Calculated properties

compound, symmetry, system, method, E_vac − E_VBM [eV]
BaS3Te, Pnma, (011) face, r2SCAN+rVV10, 5.0